Calculated properties

non-crystalline InGaZnO4, Ga atom (bonded to 5 O; 3.37 Å from the defect) at an O vacancy (charge +2; the missing O was bonded to 2 In and 1 Zn; nearest metals Zn at 2.1 Å, In at 2.2 Å, In at 2.4 Å, Ga at 3.1 Å and Ga at 3.4 Å) by r2SCAN meta-GGA (remark: not checked against measurements; a learned potential made the glass; without the cell's charged background, about 0.2 eV higher per unit of positive charge; with the core hole its sign may differ) -> Ga 1s binding energy shift in the initial-state approximation, relative to the Ga mean in the pristine film 0.01 eV, Ga 1s BE shift (initial state only, same atom, defective minus pristine) 0.11 eV